DFT results

1. amorphous InGaZnO4 of low density (5.53 g/cm³), Ga atom (bonded to 4 O at 1.81 to 1.89 Å), defect-free, quenched sample 7: r²SCAN (remark: such values missed their lab check; a learned potential made the glass) quadrupole coupling C_Q of ⁷¹Ga -13.8 MHz, field-gradient asymmetry η 0.59